OFR2 gives BaSrMgGa2As4 in Cm, no. 8 (remark: doubtful: it includes the strain energy of another functional's geometry) an energy of mixing from Sr2MgGa2As4 and Ba2MgGa2As4 in the C2/m structure of 3.537 meV/atom.